| Crystal | Symmetry | Theory | Refractive index n | Birefringence Δn | observed |
|---|---|---|---|---|---|
| Lu3Sc2Ga3O12 | Ia-3d, No. 230 | r²SCAN, of the electrons alone, at long wavelengths | 1.988 | 0.000 | - |
| Rb3TlF6 | Fm-3m, No. 225 | r²SCAN, of the electrons alone, at long wavelengths | 1.445 | 0.000 | - |
| Li4CuSbO5 | C2/m | r²SCAN, of the electrons alone, at long wavelengths | 1.910 | 0.076 | - |
| orthorhombic perovskite praseodymium indate | - | r²SCAN, of the electrons alone, at long wavelengths | 2.106 | 0.050 | - |
| barium samarium tantalate | C2/m, No. 12 | r²SCAN, of the electrons alone, at long wavelengths | 2.076 | 0.015 | - |
| Ca8Si19O40F12 | P1, No. 1 | r²SCAN, of the electrons alone, at long wavelengths | 1.518 | 0.005 | - |
| K5BiMoO4 | P21, No. 4 | r²SCAN, of the electrons alone, at long wavelengths | 2.204 | 0.206 | - |
| NdTiNbO6 | Pna21 | r²SCAN, of the electrons alone, at long wavelengths | 2.324 | 0.180 | - |
| brannerite-type ZnV2O6 | C2/m | r²SCAN, of the electrons alone | 2.304 | 0.269 | - |
| dipotassium tungstate | C2/m, No. 12 | r²SCAN, of the electrons alone, at long wavelengths | 1.592 | 0.008 | - |
| zinc-blende AlP | F-43m | r²SCAN, of the electrons alone | 2.707 | 0.000 | refractive index 2.95 (at the band-gap energy) |
| Rb2Cd(CO3)2 | R-3m, No. 166 | r²SCAN, of the electrons alone, at long wavelengths | 1.645 | 0.183 | - |
| Bi8GaB23S48 | P1, No. 1 | r²SCAN, of the electrons alone, at long wavelengths | 2.325 | 0.468 | - |
| Nd2TiO2N2 | Cmce, No. 64 | r²SCAN, of the electrons alone, at long wavelengths | 2.935 | 0.710 | - |
| rhenium sulfide selenide | F-43m, No. 216 | r²SCAN, of the electrons alone | 3.655 | 0.000 | - |
| TlPaO4 | P4/nbm | r²SCAN, of the electrons alone, at long wavelengths | 2.479 | 0.034 | - |
| Na2Mg(PO4)F | Pbcn, No. 60 | r²SCAN, of the electrons alone, at long wavelengths | 1.513 | 0.011 | - |
| NaCa2SiN3 | C2/m, No. 12 | r²SCAN, of the electrons alone, at long wavelengths | 2.151 | 0.090 | - |
| NaTbW2O8 | P1, No. 1 | r²SCAN, of the electrons alone, at long wavelengths | 1.999 | 0.107 | - |
| NaVMoO6 | P-1 | r²SCAN, of the electrons alone, at long wavelengths | 1.975 | 0.362 | - |
| Cs2LiGaF6 | Fm-3m | r²SCAN, of the electrons alone, at long wavelengths | 1.527 | 0.000 | - |
| magnesium iodate | P21, No. 4 | r²SCAN, of the electrons alone, at long wavelengths | 1.857 | 0.108 | - |